DFT results

Al2CuTi (Pmn21); PBEsol; near-Fermi-level density of states (DOS, window half-width ≈ 0.2 eV): 0.531 states/eV per atom
ordered AlP0.75As0.25 (Cm); PBEsol; volume per atom: 21.0 Å3/atom
Ga3AlO6 (R3), Si substituting for Ga (site 2 of 3), 1 in 12; SevenNet-0 (machine-learned potential); energy of substitution: -1.30 eV
Ga3AlAs4 (P-4m2), under +1% of biaxial strain in the (001) plane; PBEsol; calculated maximum gap around the Fermi energy: 0.534 eV; calculated E_gap (HOMO-LUMO): 0.534 eV [lab value: Ga0.75Al0.25As (alloy, F-43m): band gap 1.81 eV (film, 300 K, direct, reflectivity)]